Relaxed structures from a DFT study of an O vacancy holding one H in amorphous In-Sn-Zn oxide (In:Sn:Zn = 4:1:1)

They can include metastable forms and reference structures, such as a clean host or a free molecule. Learned potentials proposed many of the starting structures, and made any amorphous part.

A periodic cell (HIn40O89Sn10Zn10, charge +1), relaxed in r2SCAN:
150
Lattice="12.4089 0 0 0 12.4089 0 0 0 12.4089" pbc="T T T"
O 5.465 10.695 0.074
O 8.192 6.104 0.174
In 11.612 1.224 0.502
O 1.445 2.211 0.487
In 5.118 0.298 0.681
In 5.404 8.41 0.754
O 7.381 0.457 0.867
In 0.838 10.837 0.928
In 3.008 3.626 1.062
O 1.292 4.881 1.23
Zn 8.61 7.823 1.234
Sn 2.179 7.941 1.187
O 6.516 3.448 1.44
O 2.883 11.597 1.35
O 9.659 10.696 1.475
O 5.608 6.539 1.638
O 10.557 7.487 1.572
O 4.099 1.851 1.685
In 8.323 2.174 1.678
O 3.804 8.941 1.949
O 0.13 0.117 2.037
O 9.255 4.207 2.043
In 7.243 5.335 2.049
O 7.202 8.98 2.035
In 7.543 11.054 1.982
O 0.708 9.096 2.119
In 2.159 0.91 2.209
O 10.295 1.471 2.181
O 5.574 11.757 2.661
O 2.309 6.778 2.922
O 3.627 4.336 2.96
In 11.146 8.864 3.047
O 8.379 6.672 3.138
Zn 10.223 12.019 3.142
In 5.325 2.914 3.219
In 3.716 10.724 3.152
O 1.555 2.555 3.318
In 1.431 4.692 3.306
In 4.431 6.276 3.298
O 7.303 1.822 3.523
In 10.124 5.512 3.605
In 11.905 1.986 3.692
O 6.078 4.862 3.849
O 8.318 11.593 3.907
O 11.771 4.113 4.051
In 7.405 8.253 4.119
O 11.41 10.72 4.105
O 2.247 12.107 4.077
O 11.625 6.988 4.18
O 9.531 8.75 4.371
O 2.486 9.325 4.372
In 6.243 0.047 4.575
O 5.272 7.737 4.559
O 4.521 1.592 4.652
In 1.335 7.484 4.709
O 10.393 1.102 4.857
H 0.511 1.224 5.04
Zn 2.35 1.436 5.006
In 8.703 2.402 5.005
O 9.046 4.448 5.076
In 0.88 10.754 5.127
O 4.786 10.822 5.113
O 1.58 5.405 5.266
In 9.214 10.443 5.571
In 6.968 4.971 5.705
Sn 4.071 9.005 5.657
O 7.279 9.536 5.745
O 6.735 2.87 5.892
Zn 10.786 7.834 5.919
O 0.204 8.737 6.035
In 12.258 4.554 6.159
O 8.06 6.599 6.41
O 2.873 7.497 6.405
In 4.681 2.692 6.464
O 6.674 0.241 6.624
O 2.647 2.466 6.585
O 4.799 4.841 6.682
O 2.377 10.27 6.846
O 0.293 12.085 6.792
Sn 11.005 0.994 6.873
O 9.364 2.233 7.024
Zn 2.923 5.614 7.027
O 9.72 11.809 7.03
O 12.18 2.663 7.069
O 11.021 6.037 7.069
O 9.692 8.882 7.162
O 5.043 9.131 7.378
In 7.495 8.336 7.475
Zn 1.495 8.584 7.468
In 5.548 11.164 7.551
In 7.425 2.047 7.764
Sn 9.221 5.507 7.818
O 7.62 4.352 7.898
O 1.149 4.921 7.888
Sn 1.907 11.776 8.014
O 3.772 0.06 8.066
In 1.544 2.845 8.293
O 5.492 2.597 8.476
In 5.685 5.016 8.644
O 7.367 10.085 8.622
O 6.28 7.144 8.796
Zn 10.304 8.656 8.937
In 8.749 11.642 8.879
O 10.912 0.913 8.967
O 3.802 5.924 9.07
In 4.317 8.015 9.051
O 1.096 0.815 9.221
O 10.35 4.371 9.167
O 9.05 7.016 9.165
O 2.091 8.006 9.197
In 12.099 5.619 9.391
O 0.833 10.57 9.376
O 6.063 12.158 9.396
O 8.318 1.265 9.519
Sn 4.658 1.144 9.666
O 3.077 2.503 9.74
O 10.401 10.521 9.753
O 11.774 7.749 9.905
O 4.34 9.845 9.947
In 9.954 2.489 10.045
Sn 11.881 11.962 10.049
O 6.643 4.978 10.47
In 6.334 10.267 10.543
O 1.154 4.659 10.559
In 7.568 6.854 10.648
Sn 1.004 8.887 10.584
In 2.937 5.662 10.947
In 2.011 1.363 11.131
O 8.123 11.256 11.066
O 3.673 0.149 11.208
Zn 7.621 0.802 11.319
O 5.781 1.643 11.36
O 6.451 8.357 11.413
O 10.463 0.077 11.549
O 11.1 5.675 11.621
Zn 3.65 10.634 11.592
O 9.367 8.522 11.729
O 0.605 12.289 11.7
O 8.458 2.844 11.849
O 11.218 2.949 11.774
In 6.116 3.618 11.826
O 4.089 4.197 11.869
O 11.8 9.733 11.941
Sn 9.815 10.532 11.87
O 0.797 7.399 12.099
Sn 11.18 7.62 12.093
O 2.106 9.648 12.067
Zn 0.2 4.321 12.211
O 3.484 7.204 12.23
In 9.595 4.524 12.403

A periodic cell (HIn40O89Sn10Zn10, charge +1), relaxed in HSE06:
150
Lattice="12.4089 0 0 0 12.4089 0 0 0 12.4089" pbc="T T T"
O 5.473 10.719 0.072
O 8.192 6.113 0.175
In 11.61 1.223 0.498
O 1.463 2.2 0.473
In 5.119 0.315 0.676
In 5.412 8.416 0.772
O 7.38 0.487 0.859
In 0.847 10.832 0.904
In 2.989 3.617 1.078
Sn 2.186 7.948 1.19
Zn 8.61 7.854 1.204
O 1.277 4.847 1.279
O 2.876 11.601 1.342
O 6.537 3.469 1.433
O 9.617 10.748 1.449
O 10.551 7.554 1.569
O 4.099 1.854 1.686
In 8.333 2.184 1.676
O 5.63 6.556 1.657
O 3.804 8.958 1.926
O 0.135 0.102 1.991
O 9.262 4.219 2.031
O 7.21 9.003 2.045
In 7.533 11.084 1.983
In 7.257 5.348 2.056
O 0.721 9.092 2.092
In 2.14 0.904 2.189
O 10.31 1.483 2.184
O 5.578 11.786 2.642
O 2.324 6.781 2.923
O 3.634 4.334 2.963
In 11.177 8.841 3.081
In 3.715 10.73 3.125
Zn 10.226 12.003 3.146
In 5.338 2.916 3.199
O 8.39 6.67 3.156
O 1.562 2.544 3.319
In 1.44 4.676 3.333
In 4.438 6.261 3.29
O 7.309 1.827 3.516
In 10.126 5.489 3.612
In 11.897 1.988 3.71
O 6.086 4.853 3.851
O 8.299 11.576 3.922
O 11.775 4.1 4.073
In 7.414 8.261 4.091
O 11.46 10.707 4.055
O 2.26 12.106 4.053
O 11.618 6.964 4.168
O 9.548 8.767 4.397
O 2.487 9.316 4.365
O 5.276 7.721 4.539
In 6.215 0.04 4.572
O 4.554 1.615 4.647
In 1.345 7.48 4.703
O 10.377 1.091 4.859
H 0.48 1.143 4.978
Zn 2.391 1.441 4.964
In 8.693 2.376 5.007
O 9.031 4.413 5.033
O 4.796 10.779 5.019
In 0.892 10.77 5.105
O 1.56 5.408 5.277
Sn 4.087 8.995 5.612
In 9.166 10.432 5.593
In 7.006 4.951 5.689
O 7.274 9.472 5.751
O 6.751 2.874 5.917
Zn 10.782 7.83 5.934
O 0.202 8.716 6.006
In 12.246 4.548 6.173
O 2.886 7.503 6.393
In 4.699 2.696 6.463
O 8.06 6.547 6.473
O 6.619 0.227 6.622
O 2.676 2.416 6.579
O 4.801 4.83 6.7
O 2.338 10.309 6.808
O 0.269 12.092 6.782
Sn 10.988 0.982 6.867
O 9.349 2.206 7.016
O 12.18 2.64 7.029
Zn 2.918 5.622 7.04
O 9.699 11.796 7.032
O 10.994 6.003 7.075
O 9.678 8.863 7.196
Zn 1.507 8.611 7.436
O 4.985 9.177 7.357
In 7.518 8.322 7.489
In 5.537 11.169 7.612
In 7.423 2.042 7.779
O 1.137 4.876 7.905
Sn 9.218 5.494 7.877
O 7.633 4.329 7.958
Sn 1.873 11.778 8.005
O 3.744 0.015 8.119
In 1.544 2.799 8.245
O 5.485 2.567 8.466
In 5.694 5.047 8.627
O 7.355 10.091 8.618
O 6.269 7.176 8.797
In 8.751 11.632 8.887
O 10.917 0.918 8.963
In 4.298 8.035 9.01
Zn 10.292 8.644 8.978
O 3.808 5.952 9.074
O 1.086 0.816 9.206
O 10.369 4.364 9.2
O 9.032 6.993 9.21
O 2.091 8.054 9.179
In 12.114 5.605 9.416
O 0.817 10.579 9.37
O 6.051 12.164 9.43
O 8.332 1.255 9.512
Sn 4.644 1.146 9.669
O 3.054 2.49 9.723
O 10.402 10.533 9.755
O 11.786 7.735 9.912
O 4.39 9.814 9.969
Sn 11.875 11.967 10.044
In 9.96 2.475 10.07
O 6.559 5.011 10.49
O 1.17 4.735 10.603
Sn 1 8.895 10.578
In 6.356 10.259 10.565
In 7.533 6.845 10.663
In 2.977 5.667 10.955
In 2.005 1.356 11.118
O 8.135 11.256 11.055
O 3.674 0.168 11.214
Zn 7.599 0.801 11.303
O 5.771 1.665 11.351
O 10.471 0.084 11.541
O 6.514 8.379 11.475
Zn 3.663 10.645 11.58
O 11.098 5.695 11.665
O 9.404 8.548 11.72
O 0.6 12.298 11.676
O 8.475 2.87 11.832
O 11.228 2.948 11.781
In 6.094 3.625 11.834
O 4.073 4.193 11.899
O 11.805 9.753 11.927
Sn 9.822 10.549 11.87
O 2.111 9.657 12.037
O 0.797 7.432 12.108
Sn 11.194 7.642 12.107
Zn 0.2 4.344 12.227
O 3.481 7.196 12.254
In 9.592 4.54 12.401
